With DFT (r2SCAN), we obtain for neutral Ga_Sb (next to 4 Ga) in Ga3InSb4 (Pmm2, No. 25) (supercell of 32 atoms) a mean radial shift ⟨Δr⟩ of the defect's first neighbours (negative if inward) of -0.198 angstrom and a greatest distance moved by any host atom of 0.201 angstrom.

Calculations on Br_Te (site 1 of 3) in MoWSeTe3 (Pmm2, No. 25) (sublattice concentration 1/12) with DFT-LDA (remark: doubtful: it includes the strain energy of another functional's geometry) yield a substitutional energy of 0.2 eV.